| Crystal | Space group | Functional | Result |
|---|---|---|---|
| K₃PBr₆ | Fm3̄m | SevenNet-0 (machine-learned potential) | E_f -1.18 eV atom⁻¹ |
| Sn₃Zr₃N₈ | Imm2 | GGA-PBEsol | volume 13.4 A^3/atom |